Hg$_{6}$MgZnS$_{6}$Se$_{2}$ (No. 8) by HSE06 hybrid DFT (remark: doubtful: it includes the strain energy of another functional's geometry) => energy of mixing from Hg3ZnS3Se and Hg3MgS3Se in the Pm structure 0.336 meV/atom